Calculated properties

LAK on r²SCAN geometries predicts that an In atom (neighbours O at 2.08, 2.16, 2.21, 2.25, 2.25 and 2.35 Å; nearest metal Ga at 3.09 Å; 4.0 Å from the defect) at an O vacancy with one H 2.1 Å away (charge 0; as H on metal; the missing O was bonded to 2 In and 1 Zn; the metals nearest to the vacant site are In at 2.1 Å, In at 2.1 Å, Zn at 2.4 Å, Zn at 3.6 Å and Zn at 3.6 Å) in low-density a-InGaZnO$_4$ (ρ = 5.53 g/cm³) (remark: a learned potential made the glass; the structure isn't a minimum in HSE06; it may ionize in a larger cell; this form is never the stable one in HSE06) has a l = 0 component of the spin population in the atom's PAW augmentation sphere of 0.002 electrons, a p-orbital spin population in the atom's PAW sphere of -0.001 electrons and a d-projected spin population within the atomic PAW sphere of 0.000 electrons.